At the r2SCAN level, WBaAs3 (space group C2/m, No. 12) (pressure: 4.5 GPa) shows a change in volume of -8.603 %.
According to r2SCAN, Sc2SbBi (space group P6_3/mmc, No. 194) (pressure: 4 GPa) has a change in volume of -5.251 %.
According to r2SCAN, In5GaS8 (space group I-4) (at 8 GPa) has a change in volume of -17.34 %.
At the r2SCAN level, PbO2 (space group C2/m) (at 3 GPa) shows a change in volume of -6.306 %.
At the r2SCAN level, GaZn2LiS4 (space group I-42m, No. 121) (pressure: 5 GPa) shows a change in volume of -6.603 %.
At the HSE06+D3 level, vanadium(V) fluoride (space group P4/n, No. 85) (pressure: 3 GPa) shows a change in volume of -16.96 %.
According to HSE06, B2NP (space group P3m1, No. 156) (pressure: 16 GPa) has a change in volume of -5.940 %.
According to r2SCAN, TiAg2BeSe4 (space group I-4, No. 82) (pressure: 2 GPa) has a change in volume of -3.024 %.